{"formula": "a-SiO₂ (4.1 OH/nm²)", "case": "reaction O-H* + SiH3(NiPr2) → O-SiH2(NiPr2)* + H2 (first ligand exchange), 1.45 nm² surface cell", "xc": "r2SCAN+rVV10", "remark": "one patch of a glass that a learned potential made", "length of the new silicon–oxygen bond in the reaction product [Å]": 1.67}